DFT results

| compound | case | theory | remark | result |
|---|---|---|---|---|
| gaseous CH2FCl | name: chlorofluoromethane | binary-encounter-Bethe (BEB) theory on Hartree-Fock orbitals with an ωB97M-V threshold | not checked against measurements | total ionisation cross section σ_ion for 12 eV electrons 0.0281 Å²; total ionisation cross section σ_ion for 15 eV electrons 0.521 Å²; total ionisation cross section σ_ion for 20 eV electrons 1.67 Å²; total ionisation cross section σ_ion for 30 eV electrons 3.68 Å²; total ionisation cross section σ_ion for 50 eV electrons 5.62 Å²; total ionisation cross section σ_ion for 70 eV electrons 6.20 Å² |
| amorphous SiO2 with 4.1 OH/nm² | (cyclopentadienyl)trimethoxohafnium adsorbed on a full inhibitor layer of (dimethylamino)trimethylsilane (bound by SiMe3(NMe2) + H* → SiC3H9* + C2H7N; 2.8 per nm²), cell footprint 1.45 nm² | transition-state theory on rev-vdW-DF2//r2SCAN+rVV10 | not checked against measurements; one patch of a glass that a learned potential made; the slab has a lower form; with estimated vibrations | 150 °C rate constant for desorption as the intact molecule, as log10(k/s⁻¹) 12.7 |
| Ga2O3 (amorphous) | Ga atom (bonded to 4 O; to 5 O without the defect; 2.23 Å from the defect) at interstitial H (charge +1; as a hydroxyl; nearest metals Ga at 2.2 Å, Ga at 2.3 Å, Ga at 2.6 Å, Ga at 2.9 Å and Ga at 2.9 Å) | r²SCAN | not checked against measurements; a learned potential made the glass; includes a lasting rearrangement of the glass; without the cell's charged background, about 0.2 eV higher per unit of positive charge; with the core hole its sign may differ | Ga 1s binding energy shift in the initial-state approximation, relative to the Ga mean in the pristine film 0.22 eV; change in the atom's initial-state Ga 1s binding energy on introducing the defect 0.12 eV |
| zinc-blende SiGe | complex of a substitutional P impurity at the Si site and a vacancy on the Si sublattice, an ordered alloy, charge 0, spin 1/2, about C1 symmetry, nucleus: Ge with 1 P at 2.44 Å and 2 Si at 2.48 to 2.49 Å, 3.48 Å from the atom with the most spin | HSE06 | the ground state is unsure; rough, as it's sensitive to the k-mesh; the isotropic part lacks core polarization | germanium-73 hyperfine tensor eigenvalue closest to zero -51.1 MHz; germanium-73 hyperfine tensor eigenvalue with the middle absolute value -52.0 MHz; principal ⁷³Ge HFCC of greatest magnitude -54.5 MHz |
| SiClI_ad → SiI_ad + Cl_ad on IrSi (011) (Si-terminated, axes b < a < c) | - | harmonic transition-state theory on r2SCAN+rVV10//rev-vdW-DF2 | the same calculation in rev-vdW-DF2 missed its lab check on barriers | log10 of the forward rate constant in s⁻¹ at 200 °C 7.5; log10 of the forward rate constant in s⁻¹ at 300 °C 8.4; log10 of the forward rate constant in s⁻¹ at 400 °C 9.0 |
| one In atom on free-standing monolayer h-BN with a single B vacancy, at 2% biaxial tension | - | r2SCAN+rVV10 | this method missed its lab check | binding energy at the most stable site, relative to the free atom (positive = bound) 5.96 eV; transition-state energy relative to the isolated atom, for passage through the sheet -5.25 eV; adsorption energy at the most stable site relative to bulk In, negative if more stable than the bulk -3.32 eV; transition-state energy for passing through the sheet, relative to bulk In -2.61 eV |
| a-Si3N4 with 4.3 NH2/nm² and 4.3 NH/nm² | MoCl5 adsorbed on a full inhibitor layer of benzenethiol (bound by PhSH + NH2* → C6H5S* + NH3; 3.4 per nm²), less one molecule per cell,, supercell area 1.16 nm², p_gas = 10 Pa | transition-state theory on r2SCAN+rVV10 | not checked against measurements; one patch of a glass that a learned potential made; the slab has a lower form; with estimated vibrations | log10 of the equilibrium fractional coverage of the molecular (non-dissociated) precursor state at 400 °C, ignoring its reactions -5.8 |
| Ti_4 on fully CH3-terminated Si(111) (one CH3 on each top Si atom) | most stable structure located, not reacted with the substrate | r2SCAN+rVV10 | this method missed its lab check; a much lower form may have been missed; rests on an intact structure that is metastable against reacting with the surface | formation energy per atom with respect to bulk metal 2.85 eV; cluster binding energy per atom with respect to atoms in vacuum (> 0 if bound) 2.03 eV; dissociation energy into adsorbed 2-atom and 2-atom clusters 1.28 eV |